Calculated properties

- SrCu$_{8}$P$_{4}$ (I4/m): r²SCAN DOS at the Fermi level 0.28 per eV per atom
- Y3Cu4Ge2 (P-62m): r²SCAN 4d orbital population per Y atom (occupied states) 2.2, occupied Y 4d band centre relative to E$_{F}$ -2.23 eV, 3d orbital population per Cu atom (occupied states) 9.7, occupied Cu 3d band centre relative to E$_{F}$ -2.89 eV, 4s orbital population per Ge atom (occupied states) 1.4, occupied Ge 4s band centre relative to E$_{F}$ -8.54 eV
- MnSeO4·5H2O (P-1): r2SCAN+U+rVV10 Pugh's ratio B/G 2.35, longitudinal sound velocity 4.72 km/s, transverse acoustic velocity 2.46 km/s, average sound velocity 2.75 km/s, Θ$_{D}$ 392 K, lower limit of lattice thermal conductivity 1.2 W/mK
- PtGa$_{2}$Br$_{8}$ (C2/m): r2SCAN+SOC magnitude of the valence-band spin splitting 0.00 meV, valence-band spin-splitting coefficient α 0.00 eV Å, energy separation of the spin-split conduction bands 0.00 meV, coefficient α of the linear-in-k spin splitting in the conduction band 0.00 eV Å
- Sr2CoRhO5 (Cmc21): r2SCAN+U 3d orbital population per Co atom (occupied states) 6.9, occupied Co 3d band centre relative to the VBM -5.26 eV, 4d orbital population per Rh atom (occupied states) 7.3, occupied Rh 4d band centre relative to the VBM -2.37 eV, 2p orbital population per O atom (occupied states) 5.1, occupied O 2p band centre relative to the VBM -3.40 eV
- RuIr$_{6}$Zn (P4/mmm), 99Ru Mössbauer spectrum: r²SCAN Ru isomer shift relative to Ru metal -0.16 mm/s, Ru quadrupole interaction eQV_zz -0.06 mm/s, principal component of the electric field gradient at the ruthenium site -0.84 ×10²¹ V/m², EFG asymmetry parameter η at the Ru site 0.00
- Th$_{6}$CoTl$_{2}$ (P-62m): r²SCAN average Bader volume of Th 29.2 Å³, average Bader volume of Co 20.0 Å³, average Bader volume of Tl 31.3 Å³
- La$_{5}$Co$_{2}$Te$_{2}$ (Cmcm): r2SCAN+rVV10 formation energy per atom -0.80 eV/atom
- SrPdGe$_{2}$Si (I4mm): r²SCAN bare plasma frequency ω$_{pl}$ 5.33 eV, √⟨v_F²⟩ 8.06 ×10⁵ m/s, ρ·λ 14.9 ×10⁻¹⁶ Ω m², ω$_{p}$,min 4.42 eV, largest principal plasma frequency 5.73 eV, figure of merit ρλ along the optimal transport axis 13.6 ×10⁻¹⁶ Ω m²
- Ba$_{2}$Ca$_{2}$Bi$_{2}$O (I4/mmm): r2SCAN+rVV10 5p orbital population per Ba atom (occupied states) 6.0, occupied Ba 5p band centre relative to the VBM -13.49 eV, 6s orbital population per Bi atom (occupied states) 1.8, occupied Bi 6s band centre relative to the VBM -9.81 eV, 6p orbital population per Bi atom (occupied states) 4.9, occupied Bi 6p band centre relative to the VBM -1.28 eV
- Ba$_{3}$Pb$_{2}$(BO$_{3}$)$_{3}$Br (C222$_{1}$): r²SCAN stiffness coefficient c$_{44}$ 26.1 GPa, stiffness coefficient c$_{55}$ 29.5 GPa, stiffness coefficient c$_{66}$ 23.4 GPa
- V$_{6}$MoMn (P4/mmm): r²SCAN bulk elastic modulus 147 GPa